Calculated properties

Formula & System & Theory & Remark & Binding energy E$_b$ of the chlorine 2p3/2 level with respect to the vacuum level of the surface without adsorbates (calibrated to one measured line) [eV] \\
\hline
α-cristobalite SiO$_2$(101) surface with 4.9 single silanol groups per nm² & Cl atom (in Cl2HOV; bonded to V; one of 2 alike) of the adsorbed product of the step O-VCl3* + H2O → O-VCl2(OH)* + HCl (earlier: VCl4 binds at O-H and loses Cl as HCl), coverage 0.61 per nm² & PBEsol ΔSCF on r2SCAN+rVV10 geometries & its lab check passed, but had no case like this; the product may have lower forms & 204.63 \\